Simulation summary

Calculations on triclinic VBiSrO₅ [P1̄, triclinic] with r²SCAN with the gap of HSE06, with independent particles yield an imaginary part of the film's refractive index at 365 nm of 0.00 and a refractive index n of the film at 365 nm of 2.25.
With r²SCAN, with independent particles, we obtain for monoclinic IrSc₃C₄ [C2/m, monoclinic] an imaginary part of the film's refractive index at 365 nm of 2.10 and a refractive index n of the film at 365 nm of 2.84.
With r²SCAN, with independent particles, we obtain for tetragonal AlGaPd₆ [P4/mmm, tetragonal] an imaginary part of the film's refractive index at 365 nm of 2.93 and a refractive index n of the film at 365 nm of 1.64.
With r²SCAN, with independent particles, we obtain for Heusler FeCo₂Ge an imaginary part of the film's refractive index at 365 nm of 2.79 and a refractive index n of the film at 365 nm of 2.45.